{"compound": "CsNb2O4", "space_group": "Pmm2", "method": "r2SCAN meta-GGA", "mass density [g/cm3]": 5.62, "formation energy with respect to competing phases [meV atom⁻¹]": 17, "cohesion energy [eV per atom]": 6.13, "electronic density of states at the Fermi level N(E_F) [per eV per atom]": 0.30}
{"compound": "Ca2Mn2SbAs3", "space_group": "Pmn21", "method": "r2SCAN+rVV10", "mass density [g/cm3]": 5.07, "formation energy with respect to competing phases [meV atom⁻¹]": 17, "cohesion energy [eV per atom]": 3.79, "electronic density of states at the Fermi level N(E_F) [per eV per atom]": 0.06}